4H polytype of SiC (P6₃mc) with manganese substituted for 6.25% of its carbon atoms (3.0×10²¹ dopants per cm³), periodic dopant array (neutral), hexagonal site, first shell 4 Si, lattice not relaxed for doping (undoped r2SCAN), Cs point group at the site, without SOC
functional: LAK on r2SCAN geometries
remark: not checked against measurements; another form is close in energy, and other methods may prefer it
computed mean energy of the second-lowest minority-spin impurity band in the gap above the valence band edge: 0.89 eV
computed minimum of the second-lowest minority-spin dopant-induced band in the gap relative to the valence band maximum: 0.57 eV
computed top of the second-lowest minority-spin impurity band in the band gap, measured from the valence-band maximum: 1.34 eV
occupancy of the second-lowest minority-spin band of impurity states in the forbidden gap: 100 %
share of the second-lowest minority-spin impurity band in the gap residing on Mn: 58 %
proportion of the second-lowest in-gap impurity band localised on the neighbours of Mn (minority spin): 18 %